{"formula": "diamond cubic Si", "sg": "Fd-3m", "case": "B on Si's site next to interstitial F, charge 0, atom: F with 2 Si at 1.74 to 1.77 Å, part of the defect", "xc": "r²SCAN ΔSCF", "remark": "such values missed their lab check, which had only other elements; one k-point can split like atoms by about 0.3 eV", "ΔE_B(F 1s) relative to F_i (q = +1) [eV]": -0.39, "F 1s BE shift due to initial-state effects, relative to the F_i defect at q = +1 [eV]": -0.42, "final-state contribution to the F 1s core-level shift relative to interstitial F in charge state +1 [eV]": 0.03}
{"formula": "a-InZnO (In:Zn = 1:5)", "case": "Zn atom (neighbours O at 2.01, 2.02, 2.04, 2.10 and 2.21 Å; nearest metal Zn at 2.89 Å; 2.58 Å from the defect) at interstitial H (charge 0; as H on metal; nearest metals Zn at 1.7 Å, Zn at 2.2 Å, Zn at 2.6 Å, In at 2.6 Å and Zn at 2.6 Å)", "xc": "HSE06 on r²SCAN geometries", "remark": "a learned potential made the glass; this form is never the stable one in HSE06", "integrated s spin density within the atom's PAW sphere [electrons]": -0.002, "spin-up minus spin-down p occupancy of the atom's PAW sphere [electrons]": -0.002, "d-orbital spin population in the atom's PAW sphere [electrons]": 0.000}
{"formula": "iron-doped HfO2 in the polar Pca2_1 phase, Fe on 18.8% of cation sites with compensating V_O on 4.69% of O sites", "case": "stress-free, one quasi-random Hf26Fe6O61 cell, uniform polarization reversal through the tetragonal structure", "xc": "r²SCAN+rVV10", "remark": "not checked against measurements; the tetragonal structure is distorted; the reversed state isn't stable", "activation energy to reach the tetragonal phase [meV per formula unit]": 30.6}
{"formula": "a free-standing (-111) film of 6 cation layers cut from monoclinic (P21/c) Hf0.5Zr0.5O2", "case": "Hf and Zr in alternate planes, bare, doped with 1 Si for Hf per 44 Å² cell, dopants in the outermost cation layer", "xc": "PBEsol on r²SCAN+rVV10 geometries", "remark": "the same calculation in r2SCAN+rVV10 missed its lab check", "segregation energy, E(Si at this site) − E(Si at slab center) [eV per Si]": -1.077}
{"formula": "gas-phase electron-impact dissociative ionization SnO(OH) + e⁻ → OH⁺ + SnO + 2e⁻", "xc": "ωB97M-V//ωB97X-D3(BJ)", "remark": "not checked against measurements", "minimum energy thermochemically required for the reaction at 0 K [eV]": 14.99}
{"formula": "α-alumina", "sg": "R-3c", "case": "chromium atom occupying an aluminum lattice site (CrAl), charge 0, spin 3/2, about C3 symmetry, nucleus: O with 3 Al at 1.84 to 1.96 Å and 1 Cr at 1.94 Å, 1.94 Å from the atom with the most spin, mean of 3 alike", "xc": "r²SCAN on HSE06 geometries", "eQV_zz/h at the ¹⁷O nucleus [MHz]": 2.34, "site spin magnetisation (Voronoi-cell integration) [electrons]": 0.040}
{"formula": "a free-standing (10-10) film of 6 cation layers cut from wurtzite (P63mc) ZnO", "case": "2×1 cell, with 2 HF taken up on each face per 34 Å² cell", "xc": "one-shot HSE06 on r²SCAN+rVV10 orbitals and geometries", "remark": "not checked against measurements", "E_surf (mean of both faces, relative to the crystal and free HF at 0 K) [J/m2]": -0.33, "excess energy over bulk wurtzite (space group P63mc) and isolated HF at 0 K [meV per cation]": -57.0, "mean HF uptake energy per molecule, relative to the adsorbate-free film (negative if downhill) [eV]": -1.400}
{"formula": "Si(OEt)4 adsorbed on Ge(100)-(2×1), with one Cl on each dimer atom", "case": "coverage 0.78 per nm², intact", "xc": "rev-vdW-DF2//r²SCAN+rVV10", "remark": "not checked against measurements", "adsorption energy, negative when adsorption is favourable [eV]": -0.52}